formula, system, functional, remark, result
"substrate-free ZrO2 film with a thickness of 2 cation layers, cut parallel to the (111) plane of the polar Pca21 crystal", "polar axis c, bare", HSE06 on r2SCAN+rVV10 geometries, not checked against measurements; includes the effect of the field from its faces' net charge, "surface excess energy per unit area relative to the parent crystal, averaged over both sides 1.131 J/m^2; energy with respect to the bulk monoclinic (P21/c) phase 870.0 meV per cation"
"substrate-free HfO2 film with a thickness of 5 cation layers, cut parallel to the (111) plane of the polar Pca21 crystal", "polar axis c, with 3 NH3 taken up on each face per 45 Å² cell", one-shot HSE06 on r2SCAN+rVV10 orbitals and geometries, not checked against measurements; includes the effect of the field from its faces' net charge, "surface excess energy per unit area relative to the parent crystal and gaseous NH3 at 0 K, averaged over both sides 0.532 J/m^2; relative energy ΔE taking the bulk m-phase (P21/c) and isolated NH3 at 0 K as zero 221.1 meV per cation; [E(slab + n NH3) − E(bare slab) − n E(NH3)]/n -0.770 eV"
vacuum-separated Hf0.5Zr0.5O2 (101) slab containing 3 cation planes and constructed from the tetragonal structure (space group P42/nmc), "indexed on a 3.6 × 3.6 × 5.2 Å cell, Hf and Zr in alternate planes, with 4 × (O replaced by 2 F) on each face per 45 Å² cell", one-shot HSE06 on r2SCAN+rVV10 orbitals and geometries, "not checked against measurements; the film left that phase as it relaxed, and what it became depends on the search; the phase may yet survive in DFT", "surface excess energy per unit area, averaged over the top and bottom surfaces and referenced to the crystal and free HF and H2O at 0 K -0.901 J/m^2; E_rel w.r.t. bulk monoclinic P21/c, HF(g) and H2O(g) at 0 K -296.6 meV per cation; total-energy change per oxygen atom of the bare film replaced by 2 F, with uptake of HF and release of H2O (exothermic if negative) -1.457 eV"